Calculated properties

Mn$_3$WO$_6$ (R-3, rhombohedral)
functional: Boltzmann equation in r²SCAN+U
remark: without scattering by spins
ratio of maximum to minimum directional lattice thermal conductivity at 300 K from the Boltzmann transport equation with r2SCAN+U: 1.15
r2SCAN+U BTE phonon thermal conductivity κ$_{ph}$ in the direction of poorest heat conduction at 300 K: 1.86 W/(m K)
κ$_l$,avg at T = 300 K from r²SCAN+U: 2.05 W/(m K)

Ba$_2$Cu$_7$(AsO$_4$)$_6$ (P-1, triclinic)
functional: Boltzmann equation in r²SCAN+U
wave-like tunneling fraction of the lattice thermal conductivity at 300 K from the Boltzmann transport equation with r2SCAN+U: 23.19 %
mean phonon Γ/ω at 300 K (r2SCAN+U BTE): 2.68 %